Relaxed structures from a DFT study of Be on Al's site next to Li on Al's site in AlN (P63mc)

They can include metastable forms and reference structures, such as a clean host or a free molecule. Learned potentials proposed many of the starting structures, and made any amorphous part.

A periodic cell (Al148BeLiN150, net moment 3 μB), relaxed in HSE06:
300
Lattice="15.5237 0 0 -7.7618 13.4439 0 0 0 14.9044" pbc="T T T"
Al -0.003 1.794 0.001
Al 3.104 1.794 0.001
Al 6.21 1.793 0
Al 12.418 1.795 -0.001
Al 1.551 4.482 0.001
Al 4.657 4.482 0
Al -0.001 7.169 0
Al 3.104 7.17 0.002
Al -4.659 9.855 0.003
Al -1.551 9.859 -0.001
Al 1.553 9.859 0.002
Al 4.657 9.86 0.003
Al 7.763 9.858 0.002
Al -3.102 12.549 0
Al 0.001 12.549 0.001
Al 3.105 12.549 0.001
Al 6.207 12.549 0.003
Al -6.214 12.55 0.001
N -0.002 1.793 1.898
N 3.104 1.793 1.898
N 6.21 1.792 1.897
N 9.314 1.793 1.896
N 12.419 1.793 1.897
N -1.555 4.482 1.895
N 1.551 4.482 1.898
N 4.657 4.482 1.898
N 7.763 4.478 1.891
N 10.867 4.476 1.88
N -3.1 7.167 1.878
N -0.001 7.169 1.898
N 3.105 7.17 1.9
N 6.21 7.17 1.896
N 9.315 7.169 1.893
N -4.659 9.854 1.908
N -1.551 9.858 1.897
N 1.554 9.859 1.9
N 4.66 9.858 1.901
N 7.767 9.855 1.902
N -6.213 12.549 1.897
N -3.102 12.549 1.896
N 0 12.547 1.9
N 3.106 12.547 1.9
N 6.211 12.546 1.901
Al 1.55 0.899 2.484
Al 4.657 0.899 2.482
Al 7.764 0.898 2.485
Al 10.867 0.898 2.485
Al 13.969 0.897 2.487
Al -0.003 3.587 2.483
Al 3.103 3.587 2.484
Al 6.21 3.585 2.48
Al 9.319 3.587 2.485
Al 12.415 3.587 2.487
Al -1.556 6.273 2.488
Al 1.551 6.274 2.486
Al 4.658 6.274 2.485
Al 7.761 6.269 2.476
Al 10.876 6.266 2.462
Al -3.097 8.949 2.475
Al 0.002 8.96 2.485
Al 3.107 8.963 2.487
Al 6.212 8.962 2.49
Al 9.311 8.953 2.491
Al -1.551 11.65 2.484
Al 7.761 11.649 2.49
Al -4.658 11.658 2.47
Al 1.554 11.652 2.486
Al 4.658 11.651 2.489
N 10.882 6.265 4.338
N 1.551 0.898 4.382
N 4.656 0.897 4.38
N 7.763 0.897 4.383
N 10.866 0.897 4.382
N 13.969 0.897 4.384
N -0.001 3.586 4.38
N 3.103 3.586 4.382
N 6.207 3.583 4.377
N 9.319 3.591 4.382
N 12.414 3.589 4.384
N -1.558 6.275 4.385
N 1.551 6.275 4.383
N 4.66 6.275 4.384
N 7.762 6.267 4.371
N -3.098 8.945 4.373
N 9.32 8.942 4.414
N 0.001 8.961 4.383
N 3.107 8.963 4.384
N 6.217 8.96 4.387
N -1.554 11.648 4.384
N 4.659 11.65 4.386
N 7.766 11.646 4.386
N -4.659 11.659 4.367
N 1.553 11.651 4.384
Al 9.341 7.126 4.934
Al -4.645 9.86 4.893
Al -0.004 1.796 4.968
Al 3.103 1.795 4.967
Al 6.21 1.793 4.965
Al 9.317 1.8 4.971
Al 12.416 1.8 4.971
Al -1.556 4.482 4.97
Al 1.549 4.482 4.968
Al 4.657 4.481 4.967
Al 7.762 4.474 4.963
Al 10.868 4.503 4.999
Al -3.122 7.148 5.007
Al -0.007 7.167 4.971
Al 3.105 7.17 4.969
Al 6.217 7.168 4.969
Al -1.554 9.851 4.964
Al 1.554 9.858 4.967
Al 4.663 9.857 4.975
Al 7.767 9.854 5.01
Al 0.001 12.548 4.969
Al 3.106 12.549 4.97
Al 6.212 12.547 4.975
Al -6.213 12.55 4.966
Al -3.104 12.55 4.96
N 9.408 6.882 6.829
N -4.468 9.968 6.796
N -0.003 1.798 6.866
N 3.102 1.795 6.867
N 6.207 1.789 6.863
N 9.315 1.804 6.868
N 12.411 1.811 6.868
N -1.55 4.478 6.864
N 1.55 4.482 6.865
N 4.654 4.481 6.866
N 7.746 4.458 6.859
N 10.858 4.541 6.883
N -3.146 7.129 6.894
N -0.01 7.166 6.869
N 3.104 7.169 6.867
N 6.223 7.165 6.87
N -1.561 9.852 6.866
N 1.548 9.859 6.866
N 4.651 9.855 6.872
N 7.722 9.887 6.88
N -0.003 12.547 6.867
N -6.214 12.559 6.867
N -3.101 12.559 6.862
N 3.104 12.551 6.868
N 6.206 12.562 6.872
Li 9.34 8.856 7.323
Al 7.766 0.902 7.45
Al 9.33 3.615 7.449
Al 1.543 0.908 7.453
Al 4.657 0.909 7.452
Al 10.865 0.905 7.45
Al 13.963 0.91 7.452
Al -0.005 3.59 7.452
Al 3.1 3.589 7.452
Al 6.2 3.576 7.452
Al 12.401 3.621 7.45
Al 7.745 6.229 7.465
Be 10.942 6.248 7.518
Al -1.581 6.265 7.452
Al 1.546 6.273 7.451
Al 4.658 6.274 7.451
Al -3.066 8.879 7.481
Al 0.003 8.954 7.453
Al 3.103 8.961 7.453
Al 6.223 8.964 7.457
Al -1.554 11.649 7.453
Al 7.759 11.644 7.456
Al -4.663 11.721 7.473
Al 1.553 11.653 7.452
Al 4.659 11.652 7.451
N 7.759 0.897 9.349
N 10.865 0.897 9.349
N 6.203 3.582 9.35
N 9.31 3.586 9.349
N 12.423 3.585 9.348
N 1.553 6.274 9.35
N 4.657 6.274 9.35
N 7.752 6.266 9.349
N 10.882 6.267 9.306
N 0 8.963 9.349
N 1.551 0.899 9.352
N 4.655 0.899 9.35
N 13.969 0.903 9.351
N 0.002 3.586 9.35
N 3.103 3.586 9.35
N -1.547 6.272 9.353
N -3.098 8.961 9.36
N 3.099 8.962 9.351
N 6.196 8.96 9.358
N -4.659 11.663 9.354
N -1.556 11.651 9.351
N 1.55 11.651 9.35
N 4.655 11.652 9.352
N 7.757 11.666 9.358
N 9.314 8.964 9.53
Al -0.004 1.797 9.937
Al 3.102 1.797 9.938
Al 6.21 1.793 9.937
Al 9.314 1.796 9.931
Al 12.415 1.799 9.932
Al -1.553 4.481 9.933
Al 1.55 4.483 9.936
Al 4.654 4.482 9.936
Al 7.759 4.469 9.936
Al 10.871 4.497 9.901
Al -3.119 7.148 9.916
Al 9.341 7.091 9.903
Al -0.002 7.167 9.934
Al 3.103 7.17 9.936
Al 6.206 7.17 9.94
Al -4.606 9.889 9.95
Al -1.543 9.859 9.94
Al 1.551 9.86 9.937
Al 4.646 9.861 9.937
Al 7.713 9.887 9.936
Al 0.001 12.55 9.935
Al -6.219 12.557 9.947
Al -3.098 12.558 9.943
Al 3.103 12.551 9.935
Al 6.201 12.559 9.936
N -0.001 1.793 11.835
N 3.104 1.794 11.835
N 6.208 1.792 11.834
N 9.312 1.792 11.83
N 12.417 1.793 11.832
N -1.551 4.48 11.831
N 1.552 4.482 11.835
N 4.656 4.482 11.834
N 7.759 4.482 11.831
N 10.865 4.483 11.818
N -3.103 7.171 11.827
N 0.002 7.172 11.833
N 3.104 7.171 11.835
N 6.207 7.171 11.836
N 9.315 7.172 11.815
N -4.656 9.864 11.838
N -1.552 9.86 11.836
N 1.551 9.86 11.835
N 4.654 9.861 11.836
N 7.756 9.864 11.836
N -3.106 12.549 11.837
N -0.002 12.548 11.833
N 3.103 12.548 11.834
N -6.21 12.55 11.841
N 6.206 12.551 11.836
Al 1.55 0.902 12.423
Al 4.656 0.9 12.423
Al 7.763 0.897 12.419
Al 10.865 0.898 12.418
Al 13.968 0.9 12.421
Al -0.002 3.587 12.42
Al 3.103 3.587 12.421
Al 6.208 3.585 12.42
Al 9.317 3.586 12.408
Al 12.416 3.587 12.409
Al -1.551 6.273 12.411
Al 1.552 6.275 12.421
Al 4.655 6.274 12.421
Al 7.759 6.273 12.413
Al 10.873 6.27 12.406
Al -3.099 8.956 12.419
Al 0.002 8.962 12.422
Al 3.103 8.963 12.422
Al 6.202 8.962 12.422
Al 9.31 8.962 12.412
Al -4.659 11.659 12.43
Al -1.551 11.652 12.423
Al 1.552 11.653 12.421
Al 4.654 11.654 12.422
Al 7.757 11.658 12.424
N 1.551 0.898 14.32
N 4.656 0.897 14.319
N 7.761 0.896 14.317
N 10.866 0.896 14.317
N 13.971 0.896 14.319
N 0 3.586 14.318
N 3.104 3.586 14.319
N 6.208 3.585 14.317
N 9.313 3.584 14.307
N 12.419 3.585 14.309
N -1.55 6.273 14.309
N 1.553 6.275 14.319
N 4.657 6.274 14.318
N 7.763 6.275 14.311
N 10.864 6.274 14.306
N -3.106 8.965 14.315
N 0 8.963 14.319
N 3.105 8.963 14.32
N 6.21 8.964 14.319
N 9.314 8.962 14.311
N -4.658 11.65 14.325
N -1.552 11.652 14.319
N 1.552 11.652 14.319
N 4.657 11.652 14.32
N 7.76 11.651 14.32
Al 9.315 1.794 14.902
Al -1.555 4.482 14.901
Al 7.764 4.48 14.898
Al 10.866 4.478 14.892
Al -3.102 7.167 14.891
Al 6.209 7.17 14.902
Al 9.315 7.169 14.899

A periodic cell (Al148BeLiN150, charge -1, net moment 2 μB), relaxed in HSE06:
300
Lattice="15.5237 0 0 -7.7618 13.4439 0 0 0 14.9044" pbc="T T T"
Al -0.003 1.793 0.001
Al 9.344 1.79 0.014
Al 12.426 1.794 0.001
Al -1.551 4.484 0.001
Al 1.556 4.481 0
Al 10.866 4.481 0
Al -3.1 7.175 0
Al -0.001 7.174 0.001
Al 3.096 7.182 0
Al 9.32 7.177 0.002
Al -4.651 9.857 0.001
Al -1.538 9.89 -0.001
Al 7.762 9.86 -0.001
Al 6.202 12.548 -0.001
Be -0.022 12.479 0.051
N -0.008 1.795 1.902
N 3.087 1.797 1.903
N 9.323 1.798 1.9
N 12.421 1.795 1.9
N -1.554 4.482 1.901
N 1.548 4.483 1.901
N 4.647 4.493 1.902
N 7.774 4.497 1.905
N 10.867 4.482 1.9
N -3.105 7.167 1.9
N -0.002 7.167 1.9
N 3.099 7.175 1.901
N 6.209 7.173 1.9
N 9.319 7.174 1.902
N -1.554 9.848 1.902
N -4.659 9.851 1.902
N 1.55 9.853 1.898
N 4.655 9.86 1.899
N 7.761 9.859 1.9
N -6.212 12.547 1.9
N -3.114 12.531 1.906
N -0.002 12.53 1.854
N 6.207 12.549 1.899
N 3.104 12.551 1.899
N 6.211 1.793 2.106
Al 7.81 0.832 2.45
Al -1.536 11.656 2.447
Al 1.531 11.655 2.446
Al 1.543 0.895 2.48
Al 4.606 0.863 2.466
Al 10.873 0.893 2.482
Al 13.969 0.895 2.485
Al -0.001 3.586 2.484
Al 3.102 3.586 2.481
Al 6.21 3.643 2.471
Al 9.313 3.589 2.486
Al 12.419 3.587 2.485
Al -1.553 6.275 2.485
Al 1.55 6.275 2.483
Al 4.65 6.283 2.48
Al 7.766 6.285 2.483
Al 10.868 6.275 2.484
Al -3.102 8.962 2.481
Al -0.002 8.963 2.479
Al 3.099 8.967 2.48
Al 6.207 8.965 2.481
Al 9.314 8.964 2.486
Al -4.659 11.643 2.478
Al 4.651 11.653 2.478
Al 7.76 11.652 2.481
N 1.548 0.895 4.382
N 4.65 0.894 4.375
N 7.763 0.894 4.365
N 10.867 0.898 4.38
N 13.969 0.896 4.384
N -0.002 3.585 4.384
N 3.102 3.586 4.383
N 6.209 3.593 4.378
N 9.315 3.587 4.384
N 12.419 3.585 4.384
N -1.553 6.273 4.384
N 1.551 6.274 4.384
N 4.656 6.277 4.382
N 7.762 6.278 4.384
N 10.866 6.273 4.384
N -3.108 8.959 4.382
N 0 8.959 4.38
N 3.105 8.963 4.381
N 6.208 8.964 4.382
N 9.312 8.963 4.385
N -4.663 11.648 4.381
N -1.554 11.648 4.369
N 1.551 11.651 4.367
N 4.657 11.651 4.379
N 7.759 11.651 4.382
Al 6.208 1.791 4.948
Al -0.003 12.539 4.95
Al -0.002 1.792 4.969
Al 3.1 1.794 4.964
Al 9.313 1.793 4.96
Al 12.418 1.792 4.969
Al -1.553 4.482 4.97
Al 1.551 4.482 4.968
Al 4.653 4.485 4.965
Al 7.764 4.485 4.967
Al 10.867 4.482 4.969
Al -3.105 7.171 4.969
Al 0 7.171 4.968
Al 3.103 7.173 4.967
Al 6.208 7.172 4.968
Al 9.314 7.172 4.97
Al -4.658 9.858 4.967
Al -1.553 9.86 4.955
Al 1.55 9.862 4.956
Al 4.655 9.86 4.966
Al 7.76 9.86 4.968
Al -6.211 12.546 4.966
Al -3.103 12.54 4.953
Al 3.1 12.545 4.956
Al 6.207 12.546 4.967
N 6.209 1.792 6.849
N 0 1.792 6.867
N 3.105 1.792 6.863
N 9.312 1.791 6.859
N 12.418 1.792 6.867
N -1.553 4.481 6.868
N 1.552 4.481 6.866
N 4.658 4.481 6.864
N 7.76 4.481 6.864
N 10.866 4.481 6.867
N -3.105 7.169 6.867
N 0 7.169 6.867
N 3.105 7.17 6.866
N 6.209 7.171 6.866
N 9.314 7.17 6.868
N -4.657 9.858 6.866
N -1.553 9.856 6.856
N 1.552 9.858 6.857
N 4.656 9.859 6.865
N 7.761 9.859 6.868
N -6.211 12.547 6.865
N -3.107 12.548 6.854
N -0.001 12.549 6.852
N 3.105 12.547 6.856
N 6.209 12.547 6.867
Al 4.66 0.895 7.449
Al 7.757 0.895 7.445
Al 10.864 0.893 7.448
Al -0.001 8.965 7.449
Al -1.555 11.65 7.439
Al 1.552 11.651 7.44
Al 1.554 0.895 7.453
Al 13.971 0.895 7.453
Al 0.001 3.585 7.454
Al 3.106 3.584 7.452
Al 6.209 3.58 7.452
Al 9.313 3.584 7.45
Al 12.418 3.585 7.454
Al -1.552 6.274 7.454
Al 1.552 6.274 7.454
Al 4.657 6.273 7.454
Al 7.76 6.273 7.454
Al 10.867 6.274 7.455
Al -3.103 8.964 7.452
Al 3.102 8.964 7.451
Al 6.208 8.963 7.455
Al 9.315 8.964 7.454
Al -4.655 11.653 7.451
Al 4.654 11.652 7.452
Al 7.762 11.652 7.455
N 1.555 0.895 9.349
N 4.662 0.895 9.347
N 7.759 0.896 9.343
N 10.867 0.894 9.345
N 3.106 3.584 9.348
N 6.21 3.579 9.35
N 9.315 3.584 9.346
N 7.761 6.273 9.35
N -3.103 8.963 9.349
N 0 8.964 9.347
N 3.103 8.963 9.349
N -1.555 11.648 9.329
N 1.555 11.649 9.332
N -4.654 11.653 9.348
N 13.972 0.895 9.35
N 0.001 3.585 9.351
N 12.419 3.585 9.351
N -1.552 6.274 9.351
N 1.553 6.273 9.351
N 4.658 6.272 9.351
N 10.867 6.273 9.352
N 6.209 8.962 9.352
N 9.315 8.963 9.351
N 4.655 11.652 9.35
N 7.763 11.652 9.353
Al 0.003 1.791 9.939
Al 3.111 1.79 9.942
Al 9.313 1.79 9.932
Al 12.418 1.79 9.936
Al -1.551 4.481 9.939
Al 1.556 4.48 9.94
Al 4.66 4.477 9.944
Al 7.76 4.478 9.941
Al 10.865 4.48 9.939
Al -3.104 7.173 9.939
Al 0.001 7.173 9.938
Al 3.105 7.17 9.94
Al 6.209 7.168 9.942
Al 9.313 7.17 9.94
Al -4.654 9.861 9.94
Al -1.552 9.865 9.943
Al 1.551 9.864 9.941
Al 4.655 9.859 9.94
Al 7.762 9.859 9.94
Al -6.204 12.547 9.942
Al -3.096 12.545 9.946
Al -0.002 12.538 9.918
Al 3.097 12.544 9.94
Al 6.208 12.546 9.94
Al 6.21 1.789 9.958
N 0.001 1.792 11.834
N 3.107 1.793 11.831
N 9.316 1.789 11.826
N 12.42 1.792 11.832
N -1.552 4.481 11.835
N 1.554 4.481 11.836
N 4.659 4.479 11.834
N 7.768 4.481 11.83
N 10.866 4.48 11.837
N -3.104 7.171 11.836
N 0.001 7.17 11.834
N 3.105 7.173 11.836
N 6.21 7.169 11.838
N 9.315 7.171 11.834
N -4.656 9.858 11.834
N -1.55 9.863 11.837
N 1.55 9.865 11.836
N 4.655 9.86 11.836
N 7.762 9.859 11.837
N -6.205 12.546 11.839
N -3.092 12.539 11.833
N -0.001 12.531 11.792
N 3.096 12.546 11.836
N 6.207 12.546 11.837
N 6.219 1.784 11.864
Al 1.559 0.897 12.43
Al 7.768 0.857 12.397
Al 10.866 0.894 12.42
Al 13.973 0.896 12.422
Al 0.003 3.584 12.423
Al 3.111 3.58 12.428
Al 9.309 3.579 12.422
Al 12.419 3.584 12.422
Al -1.551 6.276 12.422
Al 1.553 6.274 12.423
Al 4.656 6.269 12.43
Al 7.763 6.27 12.429
Al 10.867 6.275 12.422
Al -3.099 8.969 12.427
Al -0.001 8.967 12.426
Al 3.098 8.968 12.426
Al 6.207 8.963 12.425
Al 9.317 8.964 12.424
Al -4.643 11.653 12.434
Al 4.648 11.653 12.427
Al 7.764 11.653 12.425
Al 4.655 0.884 12.47
Al 6.216 3.584 12.469
Al -1.531 11.662 12.469
Al 1.527 11.662 12.456
N 7.964 0.668 14.285
N 4.566 0.834 14.315
N 1.531 0.899 14.323
N 10.885 0.9 14.315
N 13.969 0.897 14.318
N -0.003 3.587 14.321
N 3.101 3.587 14.323
N 9.316 3.577 14.322
N 12.421 3.587 14.32
N 6.224 3.68 14.32
N -1.552 6.273 14.319
N 1.548 6.275 14.32
N 4.643 6.291 14.325
N 7.777 6.293 14.324
N 10.87 6.274 14.321
N -3.097 8.963 14.323
N -0.002 8.957 14.319
N 3.091 8.976 14.322
N 6.205 8.967 14.322
N 9.316 8.964 14.321
N -4.656 11.632 14.326
N -1.504 11.667 14.349
N 1.508 11.678 14.337
N 4.644 11.658 14.323
N 7.759 11.653 14.322
Li 6.157 1.795 14.725
Al 3.116 1.779 14.897
Al 4.673 4.475 14.897
Al 7.753 4.486 14.901
Al 6.208 7.168 14.901
Al 1.528 9.892 14.902
Al 4.647 9.864 14.903
Al -6.197 12.548 14.9
Al -3.068 12.549 14.898
Al 3.063 12.547 14.901

A periodic cell (Al148BeLiN150, charge -2, net moment 1 μB), relaxed in HSE06:
300
Lattice="15.5237 0 0 -7.7618 13.4439 0 0 0 14.9044" pbc="T T T"
Al -0.003 1.793 0.004
Al 9.327 1.785 0.027
Al 12.42 1.793 0.005
Al -1.554 4.483 0.003
Al 1.559 4.479 0.001
Al 7.737 4.474 0
Al 10.857 4.478 0.003
Al -3.102 7.176 0.003
Al -0.001 7.175 0.003
Al 3.097 7.18 0.003
Al 9.317 7.175 0.005
Al -4.65 9.862 0.004
Al -1.539 9.898 0.001
Al 1.529 9.894 0.001
Al 4.647 9.864 0
Al 7.763 9.86 0.001
Al 3.059 12.548 0.001
Al 6.203 12.548 0.001
Li 6.085 1.842 0.057
Be -0.017 12.491 0.058
N -0.005 1.794 1.904
N 3.096 1.795 1.903
N 9.322 1.796 1.909
N 12.42 1.794 1.903
N -1.554 4.482 1.903
N 1.55 4.483 1.902
N 4.654 4.488 1.903
N 7.77 4.492 1.906
N 10.866 4.482 1.903
N -3.105 7.168 1.902
N -0.002 7.167 1.902
N 3.101 7.174 1.903
N 6.209 7.173 1.9
N 9.317 7.174 1.905
N -4.659 9.854 1.904
N -1.553 9.85 1.904
N 1.551 9.854 1.902
N 4.656 9.86 1.9
N 7.761 9.859 1.901
N -6.212 12.547 1.9
N -3.11 12.54 1.907
N 0.001 12.537 1.859
N 6.208 12.548 1.901
N 3.107 12.55 1.902
N 6.22 1.79 2.036
Al 7.741 0.872 2.448
Al -1.534 11.669 2.444
Al 1.524 11.666 2.449
Al 1.558 0.898 2.479
Al 4.68 0.903 2.461
Al 10.862 0.894 2.486
Al 13.97 0.896 2.486
Al 0.002 3.585 2.484
Al 3.113 3.58 2.476
Al 6.214 3.561 2.465
Al 9.304 3.582 2.485
Al 12.416 3.585 2.485
Al -1.553 6.275 2.485
Al 1.553 6.273 2.483
Al 4.656 6.269 2.479
Al 7.761 6.272 2.482
Al 10.865 6.273 2.485
Al -3.102 8.966 2.481
Al -0.002 8.967 2.48
Al 3.099 8.967 2.481
Al 6.207 8.963 2.482
Al 9.315 8.965 2.486
Al -4.649 11.655 2.476
Al 4.65 11.654 2.48
Al 7.764 11.654 2.481
N 1.545 0.895 4.383
N 4.636 0.886 4.389
N 7.785 0.881 4.387
N 10.874 0.896 4.385
N 13.971 0.896 4.386
N -0.002 3.586 4.385
N 3.102 3.587 4.383
N 6.21 3.61 4.392
N 9.316 3.587 4.387
N 12.42 3.586 4.386
N -1.553 6.273 4.386
N 1.551 6.274 4.384
N 4.655 6.281 4.383
N 7.764 6.282 4.385
N 10.867 6.274 4.386
N -3.107 8.959 4.383
N 0 8.958 4.381
N 3.106 8.962 4.382
N 6.209 8.965 4.383
N 9.312 8.963 4.386
N -4.664 11.645 4.381
N -1.552 11.648 4.371
N 1.557 11.646 4.371
N 4.659 11.651 4.382
N 7.759 11.651 4.383
Al 6.213 1.789 4.896
Al -3.104 12.546 4.95
Al 0.002 12.544 4.949
Al 0 1.792 4.967
Al 3.106 1.789 4.96
Al 9.312 1.787 4.96
Al 12.418 1.792 4.969
Al -1.553 4.481 4.97
Al 1.555 4.48 4.965
Al 4.66 4.483 4.961
Al 7.759 4.484 4.964
Al 10.864 4.48 4.968
Al -3.105 7.171 4.969
Al 0 7.171 4.968
Al 3.105 7.172 4.965
Al 6.208 7.17 4.965
Al 9.314 7.171 4.968
Al -4.657 9.86 4.965
Al -1.552 9.864 4.954
Al 1.552 9.862 4.956
Al 4.656 9.859 4.966
Al 7.761 9.86 4.968
Al -6.208 12.547 4.964
Al 3.099 12.545 4.957
Al 6.208 12.547 4.968
N 6.21 1.792 6.831
N -0.002 1.793 6.867
N 3.1 1.794 6.862
N 9.319 1.794 6.863
N 12.42 1.793 6.869
N -1.553 4.481 6.869
N 1.549 4.483 6.865
N 4.653 4.485 6.863
N 7.765 4.485 6.865
N 10.869 4.483 6.867
N -3.105 7.169 6.869
N -0.001 7.169 6.868
N 3.103 7.171 6.866
N 6.209 7.172 6.866
N 9.315 7.171 6.868
N -4.658 9.857 6.866
N -1.553 9.854 6.856
N 1.553 9.856 6.859
N 4.657 9.859 6.867
N 7.761 9.859 6.869
N -6.211 12.546 6.864
N -3.107 12.542 6.855
N 0.001 12.541 6.856
N 3.107 12.547 6.859
N 6.209 12.547 6.868
Al 4.664 0.897 7.43
Al 7.755 0.897 7.427
Al 10.864 0.894 7.449
Al 3.105 3.584 7.447
Al 6.209 3.576 7.433
Al 9.313 3.583 7.448
Al -0.001 8.965 7.449
Al -1.554 11.65 7.436
Al -4.654 11.654 7.449
Al 1.551 11.65 7.441
Al 1.555 0.896 7.45
Al 13.972 0.896 7.454
Al 0.001 3.585 7.453
Al 12.418 3.585 7.455
Al -1.552 6.275 7.455
Al 1.553 6.274 7.453
Al 4.657 6.272 7.451
Al 7.761 6.273 7.452
Al 10.866 6.274 7.455
Al -3.103 8.965 7.452
Al 3.102 8.963 7.452
Al 6.208 8.962 7.455
Al 9.315 8.964 7.454
Al 4.654 11.652 7.453
Al 7.763 11.652 7.455
N 1.551 0.895 9.346
N 4.66 0.895 9.332
N 7.759 0.896 9.329
N 10.867 0.893 9.347
N 3.103 3.586 9.34
N 6.209 3.581 9.334
N 9.316 3.584 9.343
N 4.657 6.276 9.348
N 7.761 6.275 9.348
N -3.104 8.963 9.35
N -0.001 8.964 9.348
N -1.555 11.646 9.327
N 1.556 11.648 9.334
N -4.657 11.652 9.346
N 13.971 0.896 9.352
N -0.001 3.585 9.351
N 12.418 3.585 9.352
N -1.553 6.274 9.352
N 1.552 6.274 9.35
N 10.867 6.274 9.353
N 3.103 8.964 9.351
N 6.209 8.963 9.353
N 9.314 8.963 9.352
N 4.656 11.652 9.352
N 7.762 11.652 9.354
Al 0.003 1.791 9.94
Al 3.112 1.791 9.933
Al 6.209 1.789 9.942
Al 9.307 1.789 9.929
Al 12.416 1.79 9.939
Al -1.552 4.481 9.94
Al 1.556 4.48 9.939
Al 4.66 4.476 9.934
Al 7.758 4.476 9.934
Al 10.862 4.479 9.941
Al -3.105 7.173 9.941
Al 0.001 7.174 9.94
Al 3.106 7.17 9.941
Al 6.208 7.167 9.942
Al 9.312 7.169 9.941
Al -4.655 9.863 9.941
Al -1.552 9.868 9.944
Al 1.55 9.865 9.943
Al 4.654 9.859 9.942
Al 7.762 9.859 9.942
Al -6.204 12.549 9.943
Al -3.096 12.549 9.939
Al -0.004 12.543 9.916
Al 3.096 12.545 9.943
Al 6.208 12.547 9.942
N -0.001 1.792 11.835
N 3.102 1.797 11.817
N 6.216 1.787 11.837
N 9.31 1.788 11.823
N 12.417 1.792 11.834
N -1.554 4.481 11.837
N 1.551 4.483 11.834
N 4.653 4.481 11.82
N 7.768 4.482 11.819
N 10.864 4.479 11.838
N -3.105 7.172 11.838
N -0.001 7.171 11.835
N 3.103 7.174 11.836
N 6.209 7.169 11.838
N 9.314 7.171 11.836
N -4.656 9.859 11.835
N -1.551 9.864 11.838
N 1.549 9.865 11.837
N 4.655 9.86 11.838
N 7.761 9.859 11.838
N -6.205 12.548 11.838
N -3.092 12.539 11.822
N -0.002 12.535 11.789
N 3.095 12.547 11.838
N 6.207 12.547 11.839
Al 1.564 0.9 12.43
Al 7.752 0.864 12.406
Al 10.858 0.896 12.425
Al 13.971 0.897 12.425
Al 0.002 3.584 12.425
Al 3.112 3.579 12.425
Al 9.302 3.576 12.424
Al 12.416 3.584 12.425
Al -1.552 6.276 12.425
Al 1.553 6.274 12.425
Al 4.656 6.264 12.431
Al 7.761 6.264 12.431
Al 10.864 6.274 12.425
Al -3.099 8.971 12.429
Al -0.002 8.969 12.429
Al 3.096 8.968 12.429
Al 6.207 8.961 12.427
Al 9.318 8.964 12.427
Al -4.638 11.659 12.437
Al 4.646 11.654 12.43
Al 7.766 11.654 12.428
Al 4.658 0.892 12.466
Al 6.21 3.58 12.464
Al -1.533 11.668 12.469
Al 1.523 11.666 12.461
N 7.97 0.66 14.279
N 4.555 0.836 14.287
N 1.527 0.901 14.322
N 10.88 0.901 14.318
N 13.967 0.898 14.321
N -0.005 3.588 14.322
N 3.099 3.588 14.319
N 9.311 3.574 14.321
N 12.418 3.587 14.323
N 6.217 3.696 14.29
N -1.553 6.273 14.321
N 1.547 6.275 14.322
N 4.64 6.295 14.324
N 7.777 6.293 14.324
N 10.87 6.273 14.323
N -3.097 8.963 14.324
N -0.003 8.957 14.321
N 3.091 8.975 14.324
N 6.206 8.968 14.323
N 9.317 8.965 14.323
N -4.654 11.633 14.327
N -1.505 11.669 14.346
N 1.512 11.672 14.338
N 4.645 11.658 14.325
N 7.76 11.653 14.324
Al 3.125 1.775 14.898
Al 4.68 4.471 14.898
Al 6.208 7.164 14.902
Al -6.193 12.551 14.901
Al -3.062 12.571 14.901
